Computed values

[SOGGA] tetragonal MgAg₂SnS₄ in P4̄2m: electron effective mass = 0.12 m_e
[AM05] ZnN6 in C2: hole mass (harmonic mean over directions) = 2.173 m_e
[DFT (LDA)] orthorhombic Cs₄Ca₂Cl₄IBr₃ in Amm2, ε_[010] = -1%, uniaxial (remark: doubtful): hole mass (harmonic mean over directions) = 1.721 m_e
[LAK] hexagonal H₄FeNBr₃ in P6₃: magnetic moment = 0.4 μB/atom
[DFT-PBEsol] hexagonal palladium sulfide (PdS) in P6₃/mmc: lattice constant a = 3.587 Å, lattice constant c = 5.648 Å, density = 7.309 g/cm³, mean distance to the nearest neighbour = 2.506 Å, shortest distance from Pd to its first shell of neighbours = 2.506 Å, longest distance from Pd to its first shell of neighbours = 2.824 Å [experiment: PdS (tetragonal, P42/m): density 6.6 g/cm³ (298.15 K)]
[DFT-HSE06] trigonal RaMnTeO₆ in P312: magnetic moment = 0.3 μB/atom
[MACE-MPA-0 (machine-learned potential)] monoclinic LiZr₃O₆ in Cm: formation energy = -3.2 eV/atom
[PET-OMat-S (machine-learned potential)] trigonal K₂PbMnV₂O₈ in P3̄m1 (remark: without LO-TO splitting): highest zone-center phonon = 906 cm-1
[DFT (LDA)] CrTa4NbSi6 in P2/m: density of states within about 0.4 eV of the Fermi level = 0.663 states/eV per atom, spin polarisation near the Fermi level = 4.97 %, largest spin moment on one atom = 2.194 μB
[HSE06@PBE] Sb2SeS2, sheet, -1.5% biaxial strain in its plane: calculated band gap = 1.7 eV
[DFT-HSE06] rhombohedral Ca₂TaZrO₆ in R3: density of states within about 0.2 eV of the Fermi level = 0.249 states/eV per atom
[GAM] tetragonal Ba₂RuMgN in P4/mmm: bulk modulus = 46 GPa